HSE06 ΔSCF on r²SCAN+rVV10 geometries gives a surface Hf atom (bonded to 6 O, and to Cl of the adsorbate; 1.6 Å below the adsorbate-free surface's top heavy atom; one of 3 alike) beside intact adsorbed ZrCl4 on hydroxylated monoclinic HfO2(-111), with 2.3 terminal OH and 2.3 bridging OH per nm² (coverage 0.76 per nm²) (remark: its lab check passed, but had no case like this; at best metastable, as a reacted form is lower; a bond of the surface opens; less sure for a transition metal in a compound) a core-level Hf 4f7/2 binding-energy shift (relative to the substrate's own line) of 0.21 eV.
r²SCAN ΔSCF on r²SCAN+rVV10 geometries predicts that a Hf atom (in C6H15HfO3; bonded to 3 O, and to 2 O of the surface) of the adsorbed product of the step O-Hf(OiPr)3* + H2O → O-Hf(OH)(OiPr)2* + iPrOH (earlier: Hf(OiPr)4 monomer binds at O-H and loses OiPr as iPrOH) on α-cristobalite SiO<sub>2</sub> (101) with silanol number α<sub>OH</sub> = 4.9 nm⁻² (single silanols) (adsorption density 0.61 nm⁻²) (remark: not checked against measurements; the product may have lower forms; less sure for a transition metal in a compound) has a core-level Hf 4f7/2 binding-energy shift (relative to Hf bonded to 4 O in gaseous Hf(OiPr)4) of 1.02 eV, an initial-state part of the Hf 4f7/2 shift (relative to Hf bonded to 4 O in gaseous Hf(OiPr)4) of 1.49 eV and a final-state (screening) part of the Hf 4f7/2 shift (relative to Hf bonded to 4 O in gaseous Hf(OiPr)4) of -0.47 eV.
r²SCAN ΔSCF on r²SCAN+rVV10 geometries predicts that a Hf atom (bonded to 4 O, and to O and Ru of the surface) of intact adsorbed Hf(OMe)4 on Ru(0001)-(2×2) with 0.25 ML of O in hcp sites (adsorption density 0.99 nm⁻²) (remark: not checked against measurements; less sure for a transition metal in a compound) has a core-level Hf 4f7/2 binding-energy shift (relative to Hf bonded to 4 O in gaseous Hf(OMe)4, after adding the adsorbate-free surface's work function) of -0.82 eV, an initial-state part of the Hf 4f7/2 shift (relative to Hf bonded to 4 O in gaseous Hf(OMe)4, after adding the adsorbate-free surface's work function) of 1.50 eV and a final-state (screening) part of the Hf 4f7/2 shift (relative to Hf bonded to 4 O in gaseous Hf(OMe)4, after adding the adsorbate-free surface's work function) of -2.32 eV.
PBEsol ΔSCF on r²SCAN+rVV10 geometries predicts that a Hf atom (bonded to 4 O, and to N of the surface) of intact adsorbed Hf(OMe)4 on β-Si<sub>3</sub>N<sub>4</sub>(0001) (6.0 NH<sub>2</sub>/nm², 6.0 NH/nm²) (adsorption density 0.67 nm⁻²) (remark: not checked against measurements; less sure for a transition metal in a compound) has a core-level Hf 4f7/2 binding-energy shift (relative to Hf bonded to 4 O in gaseous Hf(OMe)4) of -1.35 eV.
r²SCAN ΔSCF on r²SCAN+rVV10 geometries gives a Hf atom (in C6H18HfN3; bonded to 3 N, and to 3 O of the surface) of the adsorbed product of the step O-H* + Hf(NMe2)4 → O-Hf(NMe2)3* + HNMe2 on 4H-SiC(0001), with one OH on each top Si atom (coverage 1.02 per nm²) (remark: not checked against measurements; an idealized termination; the product may have lower forms; less sure for a transition metal in a compound) a core-level Hf 4f7/2 binding-energy shift (relative to Hf bonded to 4 N in gaseous Hf(NMe2)4) of 0.18 eV, an initial-state part of the Hf 4f7/2 shift (relative to Hf bonded to 4 N in gaseous Hf(NMe2)4) of 1.13 eV and a final-state (screening) part of the Hf 4f7/2 shift (relative to Hf bonded to 4 N in gaseous Hf(NMe2)4) of -0.95 eV.
r²SCAN ΔSCF on r²SCAN+rVV10 geometries predicts that a Hf atom (in C9H24HfN3; bonded to 3 N, and to 2 O of the surface) of the adsorbed product of the step O-H* + Hf(NEtMe)4 → O-Hf(NEtMe)3* + HNEtMe on In<sub>2</sub>O<sub>3</sub>(111) (bixbyite, hydroxylated, bridging OH: 3.4 nm⁻²) (adsorption density 0.56 nm⁻²) (remark: not checked against measurements; the product may have lower forms; less sure for a transition metal in a compound) has a core-level Hf 4f7/2 binding-energy shift (relative to Hf bonded to 4 N in gaseous Hf(NEtMe)4) of -0.77 eV, an initial-state part of the Hf 4f7/2 shift (relative to Hf bonded to 4 N in gaseous Hf(NEtMe)4) of 0.01 eV and a final-state (screening) part of the Hf 4f7/2 shift (relative to Hf bonded to 4 N in gaseous Hf(NEtMe)4) of -0.78 eV.